Calculations on the (10$\bar{1}$0) facet of hexagonal Mg$_{3}$PdGa$_{2}$Al$_{3}$ in P$\bar{6}$2m, No. 189 (slab thickness = 11.9 Å) with r2SCAN yield a mean NN distance of 2.637 Å, a z$_{max}$ − z$_{min}$ of the slab's atomic positions of 10.49 Å and a smallest interatomic separation of 2.531 Å.

With PBEsol, we obtain for the (101) surface of CrIr in P4/mmm (10.7 Å film) (remark: doubtful) a mean NN distance of 2.524 Å, a z$_{max}$ − z$_{min}$ of the slab's atomic positions of 8.464 Å and a smallest interatomic separation of 2.487 Å.

Calculations on the (11$\bar{2}$0) facet of hexagonal CaLaPd$_{4}$Ga$_{2}$ in P$\bar{6}$m2, No. 187 (slab thickness = 6.5 Å) with r2SCAN yield a mean NN distance of 2.647 Å, a z$_{max}$ − z$_{min}$ of the slab's atomic positions of 4.732 Å and a smallest interatomic separation of 2.515 Å.

With r2SCAN, we obtain for the (11-20) surface of PtPdSi4 in R-3m (6.1 Å film) a mean NN distance of 2.459 Å, a z$_{max}$ − z$_{min}$ of the slab's atomic positions of 4.294 Å and a smallest interatomic separation of 2.402 Å.

Calculations on the (100) surface of ScRhPtIn in I-4m2 (12.8 Å film) with r2SCAN yield a mean NN distance of 2.734 Å, a z$_{max}$ − z$_{min}$ of the slab's atomic positions of 11.47 Å and a smallest interatomic separation of 2.552 Å.

Calculations on a (101)-oriented slab of BaSr$_{2}$In$_{3}$ (approximately 8 Å thick, {310} in cubic notation, with aluminum replacing the outermost indium) with PBEsol yield a mean NN distance of 3.286 Å, a z$_{max}$ − z$_{min}$ of the atomic positions of 6.088 Å and a distance from a substituted site to the nearest host atom in the film of 2.909 Å.

Calculations on the (10$\bar{1}$0) facet of hexagonal Sc$_{2}$S in P6$_{3}$/mmc, No. 194 (slab thickness = 14.8 Å) with r2SCAN yield a mean NN distance of 2.584 Å, a z$_{max}$ − z$_{min}$ of the slab's atomic positions of 13.44 Å and a smallest interatomic separation of 2.484 Å.

Calculations on the (100) surface of BaCoSi2 in Pmmn (5.8 Å film) with r2SCAN yield a mean NN distance of 2.544 Å, a z$_{max}$ − z$_{min}$ of the slab's atomic positions of 4.680 Å and a smallest interatomic separation of 2.262 Å.

With r2SCAN, we obtain for the (10$\bar{1}$0) facet of hexagonal CdSe (slab thickness = 7.5 Å) a mean NN distance of 2.586 Å, a z$_{max}$ − z$_{min}$ of the slab's atomic positions of 5.571 Å and a smallest interatomic separation of 2.545 Å.

With r2SCAN, we obtain for the (100) facet of tetragonal LaIr$_{2}$GeSi in I4mm, No. 107 (slab thickness = 16.5 Å) a mean NN distance of 2.522 Å, a z$_{max}$ − z$_{min}$ of the slab's atomic positions of 15.25 Å and a smallest interatomic separation of 2.268 Å.

Calculations on the (001) facet of monoclinic NiNbO$_{4}$ in C2/m, No. 12 (slab thickness = 6.1 Å) with r2SCAN yield a mean NN distance of 1.858 Å, a z$_{max}$ − z$_{min}$ of the slab's atomic positions of 4.634 Å and a smallest interatomic separation of 1.764 Å.

Calculations on the (010) surface of Al2Cu in P21/m (9.7 Å film) with r2SCAN yield a mean NN distance of 2.559 Å, a z$_{max}$ − z$_{min}$ of the slab's atomic positions of 8.472 Å and a smallest interatomic separation of 2.470 Å.

With r2SCAN, we obtain for the (0001) facet of η-TiNi$_{3}$ in P6$_{3}$/mmc, No. 194 (slab thickness = 18.5 Å) a mean NN distance of 2.467 Å, a z$_{max}$ − z$_{min}$ of the slab's atomic positions of 16.42 Å and a smallest interatomic separation of 2.419 Å.

Calculations on the (110) facet of cubic NaBa$_{2}$RuO$_{6}$ in Fm$\bar{3}$m, No. 225 (slab thickness = 8.7 Å) with r2SCAN yield a mean NN distance of 2.084 Å, a z$_{max}$ − z$_{min}$ of the slab's atomic positions of 8.219 Å and a smallest interatomic separation of 1.767 Å.

Calculations on a (100)-oriented slab of NiAl$_{2}$ (approximately 13 Å thick, {111} in cubic notation, with gallium replacing the outermost aluminum) with PBEsol yield a mean NN distance of 2.483 Å, a z$_{max}$ − z$_{min}$ of the atomic positions of 11.23 Å and a distance from a substituted site to the nearest host atom in the film of 2.660 Å.

Calculations on the (001) facet of tetragonal Cs$_{2}$HgF$_{4}$ in I4/mmm, No. 139 (slab thickness = 21.4 Å) with HSE06 yield a mean NN distance of 2.490 Å, a z$_{max}$ − z$_{min}$ of the slab's atomic positions of 19.05 Å and a smallest interatomic separation of 2.221 Å.

With PBEsol, we obtain for the (001) facet of orthorhombic PuSi in Pnma, No. 62 (slab thickness = 8.4 Å) a mean NN distance of 2.659 Å, a z$_{max}$ − z$_{min}$ of the slab's atomic positions of 6.938 Å and a smallest interatomic separation of 2.390 Å.

With r2SCAN, we obtain for the (11-20) surface of LiCrSe2 in R-3m (7.3 Å film) a mean NN distance of 2.477 Å, a z$_{max}$ − z$_{min}$ of the slab's atomic positions of 5.739 Å and a smallest interatomic separation of 2.413 Å.

With r2SCAN, we obtain for the (110) facet of tetragonal Ir$_{2}$AuZn$_{3}$ in P4/mmm, No. 123 (slab thickness = 8.7 Å) a mean NN distance of 2.587 Å, a z$_{max}$ − z$_{min}$ of the slab's atomic positions of 6.901 Å and a smallest interatomic separation of 2.523 Å.

Calculations on the (110) facet of cubic Ba$_{2}$GaSn$_{6}$ in Fm$\bar{3}$m, No. 225 (slab thickness = 10.8 Å) with r2SCAN yield a mean NN distance of 3.114 Å and a smallest interatomic separation of 2.926 Å.

Calculations on the (110) facet of tetragonal NiSe in P4$_{2}$/mnm, No. 136 (slab thickness = 9.1 Å) with r2SCAN yield a mean NN distance of 2.226 Å, a z$_{max}$ − z$_{min}$ of the slab's atomic positions of 8.341 Å and a smallest interatomic separation of 2.195 Å.

With PBEsol, we obtain for the (110) facet of monoclinic Ni$_{7}$Zn$_{3}$ in C2/m, No. 12 (slab thickness = 10.3 Å) a mean NN distance of 2.406 Å, a z$_{max}$ − z$_{min}$ of the slab's atomic positions of 9.315 Å and a smallest interatomic separation of 2.338 Å.

With HSE06, we obtain for the (110) facet of orthorhombic GaAlNP in Pmc2$_{1}$, No. 26 (slab thickness = 6.1 Å) a mean NN distance of 1.943 Å, a z$_{max}$ − z$_{min}$ of the slab's atomic positions of 5.597 Å and a smallest interatomic separation of 1.796 Å.

With HSE06, we obtain for the (11$\bar{2}$0) facet of trigonal ordered Rb$_{0.5}$K$_{2.5}$P in P3m1, No. 156 (slab thickness = 8.5 Å) a mean NN distance of 3.273 Å, a z$_{max}$ − z$_{min}$ of the slab's atomic positions of 8.511 Å and a smallest interatomic separation of 3.132 Å.

With r2SCAN+D3(BJ), we obtain for an ultrathin sheet of monoclinic TiSn$_{2}$TaS$_{8}$ in P2/m, No. 10 (thickness of 2 layers) a mean NN distance of 2.469 Å, a z$_{max}$ − z$_{min}$ of the atomic positions of 8.790 Å and an average interlayer distance d of 5.833 Å.

Calculations on the (101) facet of tetragonal YScAs in P4/nmm, No. 129 (slab thickness = 3.6 Å) with r2SCAN yield a mean NN distance of 2.760 Å, a z$_{max}$ − z$_{min}$ of the slab's atomic positions of 3.117 Å and a smallest interatomic separation of 2.721 Å.

With r2SCAN, we obtain for the (100) facet of tetragonal Sr$_{2}$CuO$_{2}$ClI in I4mm, No. 107 (slab thickness = 9.9 Å) a mean NN distance of 2.411 Å, a z$_{max}$ − z$_{min}$ of the slab's atomic positions of 9.025 Å and a smallest interatomic separation of 1.901 Å.

With r2SCAN, we obtain for the (110) surface of MgVCo2 in P4/mmm (6.1 Å film) (remark: doubtful) a mean NN distance of 2.441 Å, a z$_{max}$ − z$_{min}$ of the slab's atomic positions of 4.607 Å and a smallest interatomic separation of 2.299 Å.

With r2SCAN, we obtain for the (110) surface of TaNi2Al3 in P4/mmm (8.1 Å film) a mean NN distance of 2.482 Å, a z$_{max}$ − z$_{min}$ of the slab's atomic positions of 6.205 Å and a smallest interatomic separation of 2.384 Å.

Calculations on the (101) facet of tetragonal Mg$_{2}$Pt in I4/mcm, No. 140 (slab thickness = 14.7 Å) with r2SCAN yield a mean NN distance of 2.656 Å, a z$_{max}$ − z$_{min}$ of the slab's atomic positions of 13.14 Å and a smallest interatomic separation of 2.576 Å.

With PBEsol, we obtain for the (100) surface of Fe2TlSe2 in I4/mmm (5.4 Å film) a mean NN distance of 2.526 Å, a z$_{max}$ − z$_{min}$ of the slab's atomic positions of 4.026 Å and a smallest interatomic separation of 2.305 Å.

With r2SCAN, we obtain for the (110) facet of orthorhombic Y$_{3}$RhPd$_{2}$InSn$_{2}$ in Amm2, No. 38 (slab thickness = 5.3 Å) a mean NN distance of 2.752 Å, a z$_{max}$ − z$_{min}$ of the slab's atomic positions of 4.534 Å and a smallest interatomic separation of 2.652 Å.